Simulation summary

alpha-quartz SiO2, (0001) slab, 7.3 Å film by DFT-PBE → electron affinity (EA) 4.8 eV [measured: SiO2 (amorphous): electron affinity 0.9 eV (298 K)]
Mg3F2Br4 (I4/mmm), (100) surface, 3.9 Å film by DFT-PBE → γ_surf 0.3 J/m^2
trigonal CdZnSeTe (P3m1), (11-20) slab, 8.7 Å film by PBE+D3(BJ) (remark: doubtful: it includes the strain energy of another functional's geometry) → γ_surf 0.3 J/m^2
monoclinic Ga2Al3P2As3 (Cm) by DFT-PBE → Hill-averaged shear modulus GH 43.39 GPa, E_VRH 108.1 GPa
Ag2In3 (P-3m1), (10-10) surface, 8.3 Å film by PW91 → work function φ 3.8 eV
TaNbW2Se8 (P-6m2), neutral W vacancy, 36-atom cell by PBE+D3(BJ) → average outward displacement of the defect's nearest neighbors 0.014 Å, greatest distance moved by any host atom 0.064 Å
rhombohedral PbZnSeTe (R3m), 2D sheet, 1 layer by PBE+D3(BJ) (remark: doubtful) → electron affinity (EA) 4.3 eV
orthorhombic PdNiSi2 (Pmn21), point defect Fe_Pd, 1 in 8 by DFT-PBEsol → substitution energy E_sub -0.2 eV